Simulation summary

With rigid-ion Morse (force field), we obtain for tetragonal NiO (nickel(II) oxide) (P42/mmc, tetragonal) (uniaxial [100] strain of +1%) a ΔE vs. the undeformed cell of 0.953 meV atom⁻¹ and an axial stress under uniaxial loading (tensile positive) of 2.563 GPa.
Calculations on tetragonal Li2LuCl5 (I4/m, tetragonal) (uniaxial [110] strain of -1.5%) with MACE-MPA-0+D3(BJ) (machine-learned potential) yield a ΔE vs. the undeformed cell of 0.461 meV atom⁻¹ and an axial stress under uniaxial loading (tensile positive) of -0.416 GPa.
Calculations on rhombohedral aluminium carbide (R-3m, rhombohedral) (under biaxial strain of +1.5% in the (0001) plane) with PET-OMAD-S (machine-learned potential) yield a ΔE vs. the undeformed cell of 6.579 meV atom⁻¹ and a mean biaxial stress (tension positive) of 5.902 GPa.
Calculations on rhombohedral HfTi3C3N (R3m, rhombohedral) (under biaxial strain of -1% in the (0001) plane) with GFN1-xTB (tight binding) yield a ΔE vs. the undeformed cell of 2.590 meV atom⁻¹ and a mean biaxial stress (tension positive) of -4.817 GPa.